diamond cubic Si (Fd-3m), substitutional rhodium, charge 0, spin 1/2, about C3v symmetry, nucleus: Rh with 4 Si at 2.30 to 2.34 Å, part of the defect, 2.34 Å from the atom with the most spin by HSE (remark: transition-metal guests' couplings missed their lab check; sensitive to the k-mesh; the orbital term is left out, and may be large) -> principal ¹⁰³Rh hyperfine value (smallest in size) 17.8 MHz, principal ¹⁰³Rh hyperfine value (middle in size) 17.8 MHz, principal ¹⁰³Rh hyperfine value (largest in size) -37.3 MHz, core-polarization part of the isotropic ¹⁰³Rh hyperfine coupling 2.42 MHz